{"formula": "Ge", "case": "substitutional As atom paired with a lattice vacancy, at the measured lattice, charge 0, spin 1/2, about Cs symmetry, nucleus: Ge with 3 Ge at 2.47 to 2.55 Å, 3.52 Å from the atom with the most spin, mean of 2 alike", "xc": "r2SCAN on HSE06 geometries", "remark": "probably depends on the cell's size; sensitive to the k-mesh; the isotropic part lacks core polarization", "isotropic ⁷³Ge hyperfine coupling a [MHz]": -32.7, "axial ⁷³Ge hyperfine coupling b (A∥ = a + 2b) [MHz]": -1.81}
{"formula": "tetragonal GeO₂", "case": "substitutional Co impurity at the Ge site, charge -2, spin 3/2, about D2h symmetry, nucleus: Ge with 6 O at 1.81 to 1.93 Å, 3.43 Å from the atom with the most spin, mean of 4 alike", "xc": "HSE06", "remark": "the isotropic part lacks core polarization", "isotropic ⁷³Ge hyperfine coupling a [MHz]": -1.00, "axial ⁷³Ge hyperfine coupling b (A∥ = a + 2b) [MHz]": -0.07}